## MgRePd6 intermetallic (No. 107)
r2SCAN results
crystal density: 11.78 g/cc
⟨dNN⟩: 2.713 Å
cell parameter a: 3.900 Å
c: 15.74 Å
average nearest-neighbor distance at the 12-coordinate Re site: 2.726 Å